Simulation summary

| Compound | Symmetry | Theory | E_form [eV atom⁻¹] |
|---|---|---|---|
| trigonal Br36 Hf1 Mg6 Pd5 | P321 | HSEsol | -0.95 |
| monoclinic Li4 Mg1 N2 | C2/m | DFT-r2SCAN | -0.55 |